Calculated properties

r2SCAN meta-GGA predicts that interfacial O in coherently matched Ir(111)/Ru(0001) (one solute atom per 0.77 nm², matched at 1:1 surface cells, rotated by 0°, Ru strained by 0.5% and 0.5%) (remark: not checked against measurements; an idealized interface, with no sites tried inside the Ru; the conductor would break within itself first) has a free-surface segregation energy from a substitutional site in bulk Ir (negative if bound) (solute on the Ir fracture surface) of -3.74 eV.
RPBE + dilute-defect thermodynamics gives Mo vacancy in Al8Mo3 (C2/m) (the 4i Mo site, cell with β = 101°) (remark: not checked against measurements) an effective formation energy at low temperature (stoichiometric crystal) of 1.80 eV.
ωB97X-D3(BJ) predicts that gaseous Ir(OH)⁺ (quartet, cation of: hydroxoiridium) has a harmonic wavenumber (mode 1 of 3 in ascending order) of 751 cm-1, a harmonic wavenumber (mode 2 of 3 in ascending order) of 903 cm-1 and a harmonic wavenumber (mode 3 of 3 in ascending order) of 3720 cm-1.
optB86b-vdW gives a bilayer of WSSe (S-W-Se from the bottom) on MoSe2 in AbA CbC stacking (sites lettered from the bottom, anions in capitals, strained to a common lattice) (remark: not checked against measurements) an electrostatic potential step (vacuum above minus below) of 654.1 mV, an interlayer shear mode of rigid layers of 12.9 cm-1 and an interlayer breathing mode of rigid layers of 26.1 cm-1.